ordered AlSe0.25S0.75 (No. 8) by PET-MAD-S 1.6+D3(BJ) (machine-learned potential) => lowest optical phonon at the zone centre (negative if imaginary) 83.31 cm⁻¹
Ta4CrW3N4 (No. 107), -1.5% biaxial strain parallel to (001) by r2SCAN (remark: doubtful) => energy relative to the unstrained cell 11.15 meV/atom
IrPd3Ge2Si2 (P4mm) by r2SCAN => density of states within about 0.2 eV of the Fermi level 0.190 states/eV per atom
Nb2CoIrSi2 (No. 115) by PBEsol => calculated smallest direct gap 0.601 eV
ZnGeH6 (No. 148) by SevenNet-l3i5 (machine-learned potential) => bulk modulus 25 GPa
Mo3Rh2Ni (No. 187) by HSE06 => calculated band gap 0.0 eV
Fe2Co7Pt3 (Cm), -2% biaxial strain in the (001) plane by PBEsol => density of states within about 0.4 eV of the Fermi level 1.062 states/eV per atom, spin polarisation near the Fermi level -42.75 %, largest spin moment on one atom 2.679 μB, energy relative to the unstrained cell 13.63 meV/atom, mean in-plane stress, positive in tension -9.720 GPa
Ga5Al2Sb7 (I-4m2), +2.4% uniaxial strain along [001] by PET-MAD-S 1.6+D3(BJ) (machine-learned potential) => energy relative to the unstrained cell 2.527 meV/atom, uniaxial stress, positive in tension 1.228 GPa
Mg2ZnBN3 (No. 194), -1.5% biaxial strain parallel to (0001) by LDA => calculated band gap 1.1 eV
Hf3Pd2Al3 (No. 189), -2% [1-100] uniaxial strain by r2SCAN => lattice constant a 7.025 Å, lattice constant c 3.367 Å, density 9.461 g/cm³, mean distance to the nearest neighbour 2.737 Å, shortest distance from Hf to its first shell of neighbours 2.720 Å, longest distance from Hf to its first shell of neighbours 3.367 Å
caesium uranate (Cs2UO4) (No. 139), +0.75% biaxial strain parallel to (001) by r2SCAN+D3(BJ) => volume 21 Å³/atom
Pu2InGa (P4/mmm) by LDA => density of states within about 0.4 eV of the Fermi level 2.026 states/eV per atom, largest spin moment on one atom 4.880 μB